Crystal; Case; Theory; Remark; E(host + dissolved gas) − E(host) − E(free gas) [eV]
densified amorphous SiO2; one NO molecule, at one cell's lowest site, centred 2.82 Å from the nearest atom of the undisturbed glass, closest contact N to O 2.65 Å; PBE0-D3(BJ) on r2SCAN+rVV10 geometries; "not checked against measurements; the glass is a bond-switching model; the search can miss sites where the gas takes an electron or reacts"; -0.02